According to SevenNet-0 (machine-learned potential), Ba2HfRuO6 [P4/mmm] (+0.8% biaxial strain in the (001) plane) (remark: not the ground state) has an E(ε) − E(0) of 1.549 meV atom⁻¹ and a mean in-plane normal stress in the tension-positive convention of 2.167 GPa.